With GGA-PBE, we obtain for HT-lithium cobaltate (ε = +1.5% along [0001], all other strain components zero) a lowest optical phonon at the zone centre (negative if imaginary) of 206.2 cm⁻¹.
Calculations on ScH2F (#123) with GGA-PBEsol yield a lowest optical phonon at the zone centre (negative if imaginary) of -351.2 cm⁻¹.
With PET-MAD-S 1.6 (machine-learned potential), we obtain for SnSi4C5 (#160) (9 GPa) a lowest optical phonon at the zone centre (negative if imaginary) of 99.95 cm⁻¹.
With PET-MAD-S 1.6 (machine-learned potential), we obtain for Hg4Se3Te (Cm) a lowest optical phonon at the zone centre (negative if imaginary) of 10.98 cm⁻¹.